Computed values

Crystal & Case & Theory & Remark & Binding energy per atom relative to isolated adatoms (positive = bound) [eV] & Adatom detachment energy (one atom, final state an isolated adatom) [eV] & E_form per atom (vs. bulk metal) [eV] & E_b = (E_slab + n E_atom − E_cluster/slab)/n [eV] \\
\hline
Ir_3 on O-terminated TiN(111), O filling every site of the next N layer & lowest-energy isomer identified, without surface reaction & r2SCAN+rVV10 & this method missed its lab check; rests on an intact structure that is metastable against reacting with the surface; an idealized termination & 2.14 & 3.45 & 3.80 & 3.77 \\